Calculations on a Br atom (bonded to Si and Co of the surface) of reacted TiBr4 (split into Br3Ti (on Co and Si) and Br (on Co and Si)) on clean CoSi2(111) surface with Si–Co–Si trilayer termination (at a coverage of 0.91/nm²) with PBEsol ΔSCF on r2SCAN+rVV10 geometries (remark: not checked against measurements; other products may be lower) yield a core-level Br 3d5/2 binding-energy shift (relative to Br bonded to Ti in gaseous TiBr4, after adding the adsorbate-free surface's work function) of -1.64 eV.
With HSE06 ΔSCF on r2SCAN+rVV10 geometries, we obtain for a Br atom (bonded to Ga; accepting an H bond from O; one of 3 alike) of intact adsorbed GaBr3 on α-cristobalite SiO2(101) with 4.9 single silanols per nm² (coverage 0.61 per nm²) (remark: not checked against measurements) a core-level Br 3d5/2 binding-energy shift (relative to Br bonded to Ga in gaseous GaBr3) of -1.16 eV.
Calculations on a Br atom (in Br2HOSn; bonded to Sn; one of 2 alike) of the adsorbed product of the step O-SnBr3* + H2O → O-SnBr2(OH)* + HBr (earlier: SnBr4 binds at O-H and loses Br as HBr) on amorphous InGaZnO4 with 6.9 OH per nm² (coverage 0.86 per nm²) with HSE06 ΔSCF on r2SCAN+rVV10 geometries (remark: not checked against measurements; one small patch, and a learned potential made the glass; the surface is metastable, as it has a lower form; the product may have lower forms) yield a core-level Br 3d5/2 binding-energy shift (relative to Br bonded to Sn in gaseous SnBr4) of -2.42 eV.
With HSE06 ΔSCF on r2SCAN+rVV10 geometries, we obtain for a Br atom (bonded to 2 Hf of the surface) of reacted Br2 (split into Br (on Hf) and Br (on O)) on pristine (-111) facet of m-HfO2 (at a coverage of 0.76/nm²) (remark: not checked against measurements; other products may be lower) a core-level Br 3d5/2 binding-energy shift (relative to Br bonded to Br in gaseous Br2) of -3.73 eV.